crystal & symmetry & case & functional & remark & result & lab value \\
\hline
Ag3Au3In(100) surface & Ama2, #40 & - & r2SCAN meta-GGA & - & surface energy per unit area 0.74 J m⁻² & - \\
Nb4C3N & R-3m, #166 & - & PBEsol with the coupling to phonons & - & linear specific heat coefficient 13.56 mJ/(mol K²) & - \\
WTeSe & R3m, #160 & carriers: electrons & PBEsol, with HSE06's band energies & not converged & μe (best axis, full e–ph matrix elements) 630 cm2/V·s; ab-plane electron mobility μe for tetragonal, trigonal or hexagonal symmetry 630 cm2/V·s; mobility of electrons along the unique axis c of a uniaxial crystal 350 cm2/V·s; momentum relaxation time τm of electrons 140 fs & - \\
RaNiO3 & P4mm & - & r2SCAN meta-GGA & - & ΔHf -1.54 eV atom⁻¹ & - \\
Mg2Zn3Ga & P63/mmc & (0001) surface, another cut & r2SCAN meta-GGA & - & surface energy per unit area 0.84 J m⁻² & - \\
TiNiPb(100) surface & P-4m2, #115 & treated as non-magnetic & DFT (PBEsol) & - & surface energy per unit area 1.70 J m⁻² & - \\
Ag3VSe4 & P-43m, #215 & - & r2SCAN meta-GGA & - & magnetic moment 0.00 μB per atom & - \\
C10H17(11-1) surface & P-1, #2 & - & r2SCAN+rVV10 & - & ionization energy 5.10 eV & - \\
Ba4Bi2Te(321) surface & I-42d, #122 & - & r2SCAN+rVV10 & - & surface energy per unit area 0.62 J m⁻² & - \\
ScZr4B6C2 & R-3m, #166 & - & r2SCAN meta-GGA & - & atomic volume 11.1 A^3/atom & - \\
NiCuSi4 & P4/mmm, #123 & - & DFT (PBEsol) & - & bulk modulus B0 136 GPa & - \\
LaIr3SiB(11-22) surface & P-6m2, #187 & - & r2SCAN meta-GGA & - & surface energy per unit area 1.61 J m⁻² & - \\
MgIn3SnP5 & Cm, #8 & - & r2SCAN+rVV10 & - & shear modulus of elasticity 31 GPa; tensile modulus 81 GPa & - \\
RbKZn3Te4(100) surface & Ima2, #46 & - & r2SCAN+rVV10 & - & surface energy per unit area 0.30 J m⁻² & - \\
CsGe2I6 & Fm-3m, #225 & - & r2SCAN, for the best-conducting or the mean polarisation & above a zero of ε1 at 0.92 eV that is too damped to count & energy of the lowest-lying plasmon mode for the most conducting or the mean polarization 12.96 eV & - \\
DyTiO2N & Pna21, #33 & - & MS2 & - & atomic volume 11.3 A^3/atom & - \\
CaThV2O8 & C2/c, #15 & - & r2SCAN+U & - & lattice thermal conductivity along the a axis at room temperature from the Boltzmann transport equation with r2SCAN+U 4.11 W m-1 K-1; b-axis κL at room temperature from the phonon BTE with r2SCAN+U 3.18 W m-1 K-1; κL along c at room temperature (r2SCAN+U, phonon BTE) 3.76 W m-1 K-1; phonon thermal conductivity κph in the direction where it is highest, from the Boltzmann equation with r2SCAN+U at room temperature 4.12 W m-1 K-1; mean free path at which the normalized cumulative κph reaches 0.5 at room temperature in r²SCAN+U BTE calculations 32.2 nm; orientation-averaged κph at room temperature with all elements monoisotopic (Boltzmann transport, r2SCAN with a Hubbard U correction) 3.56 W m-1 K-1 & - \\
TaMoO4 & I41md, #109 & temperature: 300, mass of: Ta, mass: 69.7 & Boltzmann equation in r2SCAN+U, with Ta's mass set to 69.7 & without scattering by spins & average lattice thermal conductivity at room temperature (BTE, r2SCAN+U) with the atomic mass of one element changed 19.42 W m-1 K-1; lattice thermal conductivity along the most conductive direction at room temperature from the Boltzmann transport equation (r2SCAN+U, atomic mass of one element changed) 22.98 W m-1 K-1; lowest directional κL at room temperature (r2SCAN+U, phonon BTE, one element's mass altered) 17.64 W m-1 K-1; r²SCAN+U Boltzmann-transport phonon thermal conductivity anisotropy factor (maximum/minimum) at room temperature with one element's atomic mass altered 1.30; mean lattice thermal conductivity κl at room temperature with all elements monoisotopic and one assigned a different mass (Boltzmann transport, r2SCAN with a Hubbard U) 19.81 W m-1 K-1; κL along a at room temperature (r2SCAN+U BTE, one element's mass changed) 17.64 W m-1 K-1 & - \\
La2MnTiO6 & P21/c & - & Boltzmann equation in r2SCAN+U & - & coherence fraction κC/κL at room temperature (r2SCAN+U, BTE) 13.93 %; average phonon linewidth-to-frequency ratio at room temperature from the Boltzmann transport equation with r2SCAN+U 3.58 % & - \\
CaTa2O6 & Pmn21, #31 & - & r2SCANh & - & calculated smallest direct gap 4.09 eV; calculated band-gap energy (incl. SOC) 3.93 eV; density ρ 7.16 g cm⁻³; energy above the convex hull of competing phases 69 meV per atom & CaTa2O6 (phase not stated): band gap 4.0 eV \\
TiW7PdBi & P4/nmm, #129 & - & r2SCAN meta-GGA & - & calculated bandgap energy 0.00 eV & - \\
BaRe2O8 & Fddd, #70 & - & r2SCAN meta-GGA & - & atomic volume 16.4 A^3/atom & - \\
MgAlAsSe & Pmn21 & - & HSE06 hybrid DFT & - & ΔHf -0.98 eV atom⁻¹ & - \\
Rb10Ca2O7 & C2, #5 & - & r2SCAN meta-GGA & - & atomic volume 25.8 A^3/atom & - \\
TlAgI2 & I4/mcm, #140 & - & r2SCAN+rVV10 & - & density ρ 7.14 g cm⁻³; energy above the convex hull of competing phases -2 meV per atom; cohesive energy per atom 2.62 eV atom⁻¹ & - \\
Mn3HF5 & Cmmm, #65 & - & r2SCAN+U & - & maximum local magnetic moment 4.27 Bohr magnetons; μ0M 0.00 T; energy of the lowest non-ferromagnetic order relative to the ferromagnetic state -29 meV per magnetic atom & - \\
Al2WN4(112) surface & I-42d, #122 & - & r2SCAN meta-GGA & may be polar & surface energy per unit area 2.27 J m⁻² & - \\
B3 BeSe & - & - & G0W0 from r2SCAN, before the exciton & - & calculated fundamental gap from G0W0 without electron–hole interaction 4.28 eV & - \\
SrSnN2 & P212121, #19 & - & r2SCAN meta-GGA & - & calculated smallest direct gap 1.72 eV & - \\
YMnCo4(100) surface & F-43m, #216 & - & r2SCAN meta-GGA & - & E_vac − EF 4.07 eV & - \\
Cu2MnSnO4 & P2/m, #10 & - & r2SCAN+U & - & bulk modulus B0 135 GPa & - \\
HgSeS & P213, #198 & - & r2SCAN+rVV10 & - & magnetic moment 0.00 μB per atom & - \\